Crystal	Space group	Case	Theory	Remark	Transverse ordinary magnetoresistance Δρ/ρ<sub>0</sub> (three-axis mean, B × mean free path = 100 T·nm) [%]	Transverse ordinary magnetoresistance Δρ/ρ<sub>0</sub> (three-axis mean, B × mean free path = 1000 T·nm) [%]	Longitudinal orbital MR (three-axis average, field × mean free path = 100 T nm) [%]	Longitudinal orbital MR (three-axis average, field × mean free path = 1000 T nm) [%]
MgZn2-type BaNa<sub>2</sub>	-	r2SCAN-optimized geometry	r2SCAN+SOC + Boltzmann transport with a constant mean free path	not checked against measurements; a lower, magnetic state may exist	6.2	120	2.3	23
Li2AuGa	F-43m	r2SCAN structure	PBEsol + Boltzmann transport with a constant mean free path	not checked against measurements	0.37	15	0.30	9.1
KCu<sub>2</sub>Se<sub>2</sub> (potassium copper selenide)	#139	r2SCAN-optimized geometry	r2SCAN + Boltzmann transport with a constant mean free path	not checked against measurements	1.0	40	0.28	4.4
Ni2B	I4/mcm	r2SCAN structure	LAK + Boltzmann transport with a constant mean free path	not checked against measurements	0.60	19	0.22	7.9
LuNiB<sub>4</sub> (lutetium nickel boride)	#55	r2SCAN-relaxed structure, c < a < b	LAK + Boltzmann transport with a constant mean free path	not checked against measurements	2.2	54	1.3	22
C15 Pt<sub>2</sub>Y	-	r2SCAN-optimized geometry	LAK + Boltzmann transport with a constant mean free path	not checked against measurements	1.4	53	0.45	9.4
mercury	#166	r2SCAN-optimized geometry	r2SCAN+SOC + Boltzmann transport with a constant mean free path	not checked against measurements; the lattice has imaginary phonons at 295 K in one or more functionals	0.42	21	0.33	16
Ba-Al compound Ba<sub>7</sub>Al<sub>13</sub>	#164	r2SCAN-optimized geometry	HSE06 + Boltzmann transport with a constant mean free path	not checked against measurements	1.8	81	0.47	6.6
Cu<sub>2</sub>As (copper arsenide)	#129	r2SCAN-optimized geometry	LAK + Boltzmann transport with a constant mean free path	not checked against measurements	1.0	30	0.44	13
CaPt2Ge2	P4/nmm	r2SCAN structure	HSE06 + Boltzmann transport with a constant mean free path	not checked against measurements	2.9	74	0.82	13
ThCr2Si2-type Ru<sub>2</sub>BaAs<sub>2</sub>	#139	r2SCAN-optimized geometry	HSE06 + Boltzmann transport with a constant mean free path	not checked against measurements	0.43	22	0.14	4.3
Li-Sn compound Li<sub>5</sub>Sn<sub>2</sub>	#166	r2SCAN-optimized geometry	r2SCAN+SOC + Boltzmann transport with a constant mean free path	not checked against measurements	0.48	19	0.30	14
Re<sub>3</sub>N (rhenium nitride)	#187	r2SCAN-optimized geometry	r2SCAN+SOC + Boltzmann transport with a constant mean free path	not checked against measurements	0.22	9.0	0.061	2.4
ZrSi2-type hafnium disilicide	-	r2SCAN-relaxed structure, c < a < b	r2SCAN + Boltzmann transport with a constant mean free path	not checked against measurements	2.0	55	1.2	30
Pt-Al compound Pt<sub>2</sub>Al	#51	structure optimized with r2SCAN, axes chosen so that a > c > b	HSE06 + Boltzmann transport with a constant mean free path	not checked against measurements	3.5	100	1.1	16
CaPd<sub>2</sub>Si<sub>2</sub> (calcium palladium silicide)	#139	r2SCAN-optimized geometry	r2SCAN+SOC + Boltzmann transport with a constant mean free path	not checked against measurements	1.1	33	0.61	18
Ca<sub>2</sub>Ni<sub>12</sub>As<sub>7</sub> (calcium nickel arsenide)	#174	r2SCAN-optimized geometry	LAK + Boltzmann transport with a constant mean free path	not checked against measurements	2.6	78	1.5	30
rhodium silicide	#62	r²SCAN meta-GGA geometry, axes labelled c, a, b from longest to shortest	HSE06 + Boltzmann transport with a constant mean free path	not checked against measurements	2.9	76	1.7	32
K-Sr-In compound K<sub>2</sub>SrIn<sub>7</sub>	#63	r2SCAN-optimized geometry with lattice parameters a < b < c	r2SCAN+SOC + Boltzmann transport with a constant mean free path	not checked against measurements	4.5	93	1.3	14
AgMo<sub>6</sub>S<sub>8</sub> (silver molybdenum sulfide)	#148	r2SCAN-optimized geometry	HSE06 + Boltzmann transport with a constant mean free path	not checked against measurements	1.9	41	1.4	28
TlMo3Te3	P63/m	r2SCAN structure	LAK + Boltzmann transport with a constant mean free path	not checked against measurements; without dispersion, so weakly bound layers or chains may lie too far apart; its Fermi surface is small, so slight doping could change this greatly	0.73	57	0.48	30
NiAs-type palladium monotelluride	-	r2SCAN-optimized geometry	HSE06 + Boltzmann transport with a constant mean free path	not checked against measurements	2.6	49	1.5	24
HfCoP (hafnium cobalt phosphide)	#62	r²SCAN meta-GGA geometry, axes labelled c, a, b from longest to shortest	PBEsol + Boltzmann transport with a constant mean free path	not checked against measurements	3.9	150	0.86	15
HfPdGa	P-62c	r2SCAN structure	PBEsol + Boltzmann transport with a constant mean free path	not checked against measurements	2.2	57	1.1	28